Zr4HfN5 [R-3m] by GGA-PBE => density of states N(E) averaged over approximately EF ± 0.4 eV 0.324 states/eV per atom